Computed values

Hf₂CoRhAs₂ in R3m was studied in r²SCAN, where its formation energy per atom equals -0.93 eV per atom.
Within r²SCAN, ThMnCoSi₂ in I4/mmm is found to have a net spin moment of 0.00 Bohr magnetons per atom.